Calculated properties

Task: estimate the PBEsol result for Cd3Y2O6 (space group R3m).
Answer: calculated VBM–CBM gap 0.97 eV

Q: What does OFR2 give for Ge2SnSSe2 (space group C2) (C2 order with 50% unlike pairs) (remark: doubtful: it includes the strain energy of another functional's geometry)?
A: The formation enthalpy is -0.25 eV per atom.

Q: What does OFR2 give for PuIn3 (space group Pm-3m)?
A: The formation enthalpy is -0.40 eV per atom.

Task: estimate the r2SCAN result for Zr4CoSe8 (space group C2/m).
Answer: net magnetization 0.14 μB per atom

Task: estimate the BEEF-vdW result for TaNb2SiC4 (space group P3m1) (P3m1 order with 10% unlike pairs) (remark: doubtful: it includes the strain energy of another functional's geometry).
Answer: formation enthalpy 0.05 eV per atom

Q: What does PBEsol0 give for 4H-germanium (+3% shear strain between [0001] and [11-20])?
A: The calculated VBM–CBM gap is 0.98 eV.

Q: What does PBEsol give for Li2NbVS4 (space group P-6m2)?
A: The calculated smallest direct gap is 0.624 eV.

Task: estimate the WC result for YHfPt2 (space group P4/mmm).
Answer: average vF 4.523 10⁵ m/s